{"compound": "InTlRb₂O₄", "space_group": "P2/m, monoclinic", "system": "ε_biax = +2% in the (010) plane", "method": "r²SCAN+D3(BJ)-ATM", "remark": "without LO-TO splitting", "highest Γ-point phonon frequency [1/cm]": 460}
{"compound": "Au₂IrIn₃", "space_group": "P4/mmm, tetragonal", "method": "MACE-MPA-0 (machine-learned potential)", "remark": "doubtful: it relaxed to a cell whose proportions differ from the given one's by over 8%", "elastic constant C11 [GPa]": 87.46, "elastic constant C12 [GPa]": 94.62, "elastic constant C13 [GPa]": 90.31, "elastic constant C33 [GPa]": 108.9, "elastic constant C44 [GPa]": -1.05}
{"compound": "Sn₈AuAgIr₂", "space_group": "I4/mmm, tetragonal", "method": "r²SCAN-L", "cell volume per atom [A^3/atom]": 23.7}
{"compound": "Rh₃Ge₂", "space_group": "P-3m1, trigonal", "method": "HSE", "DOS near E_F (about ±0.2 eV) [states/eV per atom]": 0.226}
{"compound": "NbVC₂", "space_group": "P-6m2, hexagonal", "method": "HISS", "lowest zone-centre optic mode frequency (negative when imaginary) [1/cm]": 295.8}
{"compound": "K2NiF4-type Ca₂SiO₄", "system": "ε_biax = +1% in the (100) plane", "method": "HSE06+BSE", "n at 589 nm including e–h interaction": 1.965, "observed": "unstrained Ca2SiO4 (larnite): refractive index 1.715 (at 589 nm, single tabulated value)"}
{"compound": "ordered Ta₀.₅Nb₀.₅W", "space_group": "Imm2, orthorhombic", "method": "GGA-PBEsol", "lowest zone-centre optic mode frequency (negative when imaginary) [1/cm]": 141.5, "total EPC strength λ": 0.279, "conduction-electron mean free path at 300 K [nm]": 14.15}
{"compound": "Cu₂NiBa", "space_group": "R-3m, rhombohedral", "method": "HSE", "remark": "doubtful: it includes the strain energy of another functional's geometry", "formation energy [eV per atom]": 0.03}
{"compound": "Mo₃TaW₂", "space_group": "P4mm, tetragonal", "method": "HSE", "DOS near E_F (about ±0.2 eV) [states/eV per atom]": 0.366, "polycrystalline shear modulus in the Voigt-Reuss-Hill approximation [GPa]": 136.2, "Young's modulus (Voigt–Reuss–Hill average) [GPa]": 353.3, "elastic constant C11 [GPa]": 526.3, "elastic constant C12 [GPa]": 177.2, "elastic constant C13 [GPa]": 173.8}
{"compound": "HfLi₂Br₂I₄", "space_group": "C2/m, monoclinic", "method": "TM", "cell volume per atom [A^3/atom]": 34.6}
{"compound": "ordered Hf₀.₅Ti₀.₅Zn₂", "space_group": "Pmmm, orthorhombic", "method": "HSE03", "DOS near E_F (about ±0.2 eV) [states/eV per atom]": 0.563}
{"compound": "MgZnCs₂I₂Br₄", "space_group": "I4/mmm, tetragonal", "method": "PBEsol+D3", "remark": "doubtful: it includes the strain energy of another functional's geometry", "formation energy [eV per atom]": -1.73}
{"compound": "AgAl3As2Te2", "space_group": "P-4m2", "method": "LAK", "remark": "doubtful: it includes the strain energy of another functional's geometry", "formation energy [eV per atom]": -0.46}
{"compound": "Zn2Y6Ga3Si", "space_group": "I4mm", "system": "on the lattice of Mg2Y6Ga3Si", "method": "HSE12+SOC", "calculated energy band gap [eV]": 0.00}
{"compound": "La₂SrSe₃", "space_group": "P-3m1, trigonal", "method": "PET-OMat-S (machine-learned potential)", "lowest zone-centre optic mode frequency (negative when imaginary) [1/cm]": 80.73}
{"compound": "ZnSiN₂", "space_group": "P3m1, trigonal", "system": "uniaxial [11-20] strain of -0.75%", "method": "r²SCAN", "length of lattice vector a [Å]": 3.044, "lattice parameter c [Å]": 5.226, "density [g/cc]": 4.833, "average nearest-neighbour interatomic distance [Å]": 1.773, "d_min(Si–first shell) [Å]": 1.644, "maximum distance from Si to its first-shell neighbors [Å]": 1.644}